First-principles data

At the HSE06 on r2SCAN+rVV10 geometries level, a free-standing (100) slab of polar orthorhombic (Pca21) Hf0.5Zr0.5O2 with 6 cation layers (c-axis polarization, plane-by-plane Hf/Zr alternation, top and bottom each with 1 × (2 Cl in place of one O) per 26 Å² cell) (remark: not checked against measurements; the k-mesh can miss a band edge) shows an electron affinity (from the bulk band edge, polarization's positive face) of 3.39 eV and an electron affinity (from the bulk band edge, polarization's negative face) of 3.98 eV. According to one-shot HSE06 on r2SCAN+rVV10 orbitals and geometries, a free-standing ZrO2 slab (parent phase: tetragonal P42/nmc, orientation: (100), cation layers: 8) (Miller indices based on a 3.6 × 3.6 × 5.2 Å unit cell, each surface carrying 3 extra O in peroxide form per 37 Å² cell) (remark: not checked against measurements; it may have no barrier to the lower form; only metastable; the k-mesh can miss a band edge) has an electron affinity (from the bulk band edge, face with the higher vacuum level) of 3.87 eV and an electron affinity (from the bulk band edge, face with the lower vacuum level) of 3.48 eV. According to one-shot HSE06 on r2SCAN+rVV10 orbitals and geometries, a slab model of the orthorhombic Pbcn HfO2 (011) surface (free-standing, 3 cation layers) (Miller indices referred to a 4.9 × 5.7 × 5.2 Å cell, clean surface) (remark: not checked against measurements; it may have no barrier to the lower form; only metastable; the k-mesh can miss a band edge) has an electron affinity (from the bulk band edge, face with the higher vacuum level) of 1.29 eV and an electron affinity (from the bulk band edge, face with the lower vacuum level) of 1.15 eV.